Simulation summary

NaCu3O2 (Ibam), temperature: 300 by Boltzmann equation in r²SCAN+U → Tr(κ_ph)/3 at 300 K from the phonon Boltzmann equation at the r2SCAN+U level 3.51 W/m-K, lattice thermal conductivity along the least conductive direction at 300 K (BTE, r2SCAN+U) 2.37 W/m-K, r2SCAN+U Boltzmann-transport phonon thermal conductivity anisotropy factor (highest/lowest direction) at T = 300 K 1.95, mean phonon Γ/ω at 300 K (r2SCAN+U BTE) 2.63 %, proportion of κ_lat due to intermode phonon tunnelling at 300 K (Boltzmann transport, r²SCAN+U) 8.14 %
RbCuO (I4/mmm), temperature: 300 by Boltzmann equation in r²SCAN+U → Tr(κ_ph)/3 at 300 K from the phonon Boltzmann equation at the r2SCAN+U level 1.98 W/m-K, lattice thermal conductivity along the least conductive direction at 300 K (BTE, r2SCAN+U) 1.94 W/m-K, r2SCAN+U Boltzmann-transport phonon thermal conductivity anisotropy factor (highest/lowest direction) at T = 300 K 1.06, mean relative phonon linewidth at 300 K (r2SCAN+U) 3.7 %, fraction of the lattice thermal conductivity from wave-like tunneling at 300 K in r2SCAN with a Hubbard U correction 9 %